Simulation summary

Compound & System & Theory & Remark & O 1s binding energy (referenced to the vacuum level of the adsorbate-free surface, calibrated to one measured line) [eV] & O 1s CLS relative to the substrate component [eV] \\
\hline
a-SiO2 functionalized with OH at 4.1 groups/nm² & O atom (in C4H11O3Si; bonded to C and Si; accepting an H bond from O) of the adsorbed product of the step O-Si(OEt)3* + H2O → O-Si(OH)(OEt)2* + EtOH (earlier: Si(OEt)4 binds at O-H and loses OEt as EtOH), coverage 0.69 per nm² & PBEsol ΔSCF on r2SCAN+rVV10 geometries & its lab check passed, but had no case like this; one small patch, and a learned potential made the glass; the surface is metastable, as it has a lower form; the product may have lower forms & 538.17 & 0.01 \\
hydroxylated monoclinic HfO2(001) surface (7.6 bridging OH/nm²) & surface O atom (bonded to 2 Hf; accepting an H bond from N; 0.8 Å below the adsorbate-free surface's top heavy atom) beside reacted Hf(NMe2)4 (turned into C8H25HfN4 (with H from the slab, on Hf and O)), coverage 0.95 per nm² & PBEsol ΔSCF on r2SCAN+rVV10 geometries & its lab check passed, but had no case like this; other products may be lower & 534.54 & -0.86 \\
hydroxylated α-Al2O3(0001) slab carrying 15.3 bridging OH groups per square nanometer of surface & surface O atom (bonded to H and 2 Al, and to Ta of the adsorbate; donating 2 H bonds to O; level with the adsorbate-free surface's top heavy atom; O-Al 1.88 to 2.02 Å, O-adsorbate Ta 2.30 Å) beside the adsorbed product of the step O-H* + TaCl5 → O-TaCl4* + HCl, coverage 0.73 per nm² & PBEsol ΔSCF on r2SCAN+rVV10 geometries & its lab check passed, but had no case like this; the product may have lower forms & 535.97 & 1.63 \\